Compound; Symmetry; Method; Remark; Result
NbO2; P2_1/c; r2SCAN + SOC; The undoped crystal's own electrons and holes change the coefficient by 10 μV/K or more up to 10¹⁸ per cm³ at 300 K, up to 10²⁰ at 600 K and up to 10²¹ at 900 K, and the second set's often at heavier doping and lower temperature too. Those values, of which some even have their sign reversed, hang on the gap, and on giving electrons and holes the same relaxation time. r2SCAN usually makes a gap too narrow. HSE06 gives these bands a gap of 0.99 eV; "S (undoped, highest-σ direction, 300 K) -219 μV K⁻¹; S (undoped, highest-σ direction, 600 K) -128 μV K⁻¹; S (undoped, highest-σ direction, 900 K) -79 μV K⁻¹; undoped Seebeck coefficient along the second-best conducting direction at 300 K -500 μV K⁻¹; undoped Seebeck coefficient along the second-best conducting direction at 600 K -313 μV K⁻¹; undoped Seebeck coefficient along the second-best conducting direction at 900 K -229 μV K⁻¹"
β-CdUO4; -; r2SCAN + SOC; The holes are so heavy that they may hop rather than move in bands, which the calculation assumes; undoped Seebeck coefficient at 900 K 526 μV K⁻¹